Calculations on a Zn atom (neighbours O at 1.93, 1.94 and 2.00 Å; H at 1.69 Å; nearest metal Ga at 2.90 Å; 1.69 Å from the defect) at interstitial H (charge -1; as H on metal; nearest metals Zn at 1.7 Å, Ga at 1.8 Å, Ga at 2.7 Å, Zn at 2.8 Å and Zn at 3.0 Å) in amorphous Ga-Zn-O with Ga:Zn = 1:2 with r²SCAN (remark: such values missed their lab check; a learned potential made the glass; usually not the lowest form at this charge; includes a lasting rearrangement of the glass) yield a nuclear quadrupole coupling constant C_Q of ⁶⁷Zn of 12.4 MHz and an EFG tensor asymmetry of 0.80.

With LAK on r2SCAN geometries, we obtain for a Zn atom (bonded to 4 O; 3.73 Å from the defect) at interstitial H (charge +1; as a hydroxyl; nearest metals Zn at 2.4 Å, In at 2.5 Å, Zn at 2.5 Å, In at 2.9 Å and Zn at 3.1 Å) in amorphous In-Zn oxide (In:Zn = 2:1) (remark: such values missed their lab check; a learned potential made the glass) a nuclear quadrupole coupling constant C_Q of ⁶⁷Zn of 16.9 MHz.

With r²SCAN, we obtain for a Zn atom (with a share of the trapped electrons; neighbours O at 1.96, 2.01 and 2.13 Å; nearest metal Zn at 2.41 Å; 2.05 Å from the defect) at an O vacancy with one H 2.2 Å away (charge -1; as H on metal; the missing O was bonded to 1 Ga and 3 Zn; the metals nearest to the vacant site are Zn at 1.5 Å, Zn at 1.9 Å, Zn at 2.1 Å, Ga at 2.3 Å and Ga at 3.4 Å) in amorphous Ga-Zn-O with Ga:Zn = 1:1 (remark: such values missed their lab check; a learned potential made the glass; the structure isn't a minimum in HSE06; metals trap two of the electrons) a nuclear quadrupole coupling constant C_Q of ⁶⁷Zn of -18.2 MHz and an EFG tensor asymmetry of 0.70.

With LAK on r2SCAN geometries, we obtain for a Zn atom (bonded to 4 O; 3.73 Å from the defect) at an O vacancy holding one H (charge -1; as H on metal; the missing O was bonded to 1 In, 1 Ga and 2 Zn; nearest metals Ga at 1.9 Å, Zn at 2.1 Å, In at 2.4 Å, Zn at 2.6 Å and In at 3.3 Å) in amorphous indium gallium zinc oxide with an atomic ratio of In:Ga:Zn = 1:1:4 (remark: such values missed their lab check; a learned potential made the glass; it may ionize in a larger cell; metals trap two of the electrons, and in HSE06 such forms are almost never as stable as charge +1) a nuclear quadrupole coupling constant C_Q of ⁶⁷Zn of 24.8 MHz.

Calculations on a Zn atom (bonded to 4 O at 1.95 to 2.08 Å) (the higher in coupling of 2 such) in amorphous Ga-Zn-O with Ga:Zn = 1:5 (defect-free, quenched sample 5) with r2SCAN with semicore states (remark: such values missed their lab check; a learned potential made the glass) yield a nuclear quadrupole coupling constant C_Q of ⁶⁷Zn of 19.8 MHz.

With r²SCAN, we obtain for a Zn atom (bonded to 4 O; 3.49 Å from the defect) at an O vacancy (charge 0; the missing O was bonded to 1 Ga and 3 Zn; nearest metals Zn at 1.5 Å, Ga at 1.6 Å, Zn at 2.0 Å, Zn at 2.7 Å and Zn at 3.5 Å) in amorphous In-Ga-Zn oxide (In:Ga:Zn = 1:3:6) (remark: such values missed their lab check; a learned potential made the glass) a nuclear quadrupole coupling constant C_Q of ⁶⁷Zn of 24.1 MHz and an EFG tensor asymmetry of 0.72.

With r²SCAN, we obtain for a Zn atom (bonded to 4 O; 2.31 Å from the defect) at an O vacancy (charge +2; the missing O was bonded to 1 In, 1 Ga and 1 Zn; nearest metals In at 2.1 Å, Zn at 2.3 Å, Ga at 2.6 Å, Ga at 3.7 Å and Ga at 3.9 Å) in amorphous indium gallium zinc oxide with an atomic ratio of In:Ga:Zn = 1:2:1 (remark: such values missed their lab check; a learned potential made the glass; the sign means little, as η is near 1) a nuclear quadrupole coupling constant C_Q of ⁶⁷Zn of -36.7 MHz and an EFG tensor asymmetry of 0.98.

With LAK on r2SCAN geometries, we obtain for a Zn atom (bonded to 4 O; 3.48 Å from the defect) at an O vacancy (charge +2; the missing O was bonded to 1 In and 3 Zn; nearest metals Zn at 2.1 Å, Zn at 2.1 Å, In at 2.5 Å, Zn at 2.8 Å and In at 3.3 Å) in amorphous In-Zn-O with In:Zn = 1:3 (remark: such values missed their lab check; a learned potential made the glass; the sign means little, as η is near 1) a nuclear quadrupole coupling constant C_Q of ⁶⁷Zn of -17.2 MHz.